DFT results

[r2SCAN+rVV10] HfCp2Me2 adsorbed on amorphous HfO2 with 6.7 OH per nm², 0.84 intact molecules per nm² (remark: one small patch, and a learned potential made the glass): shortest nonbonded distance from adsorbate H to surface Hf = 3.12 Å, largest change in Hf-C bond length on adsorption = 0.036 Å